DFT results

crystal & space group & functional & average imaginary part of the interband relative permittivity (800–2500 nm) \\
\hline
La3ScTe4 & Cmmm & r2SCAN+rVV10 & 4.2 \\
monoclinic Y4Ni2InSn4 & No. 12 & r²SCAN & 27 \\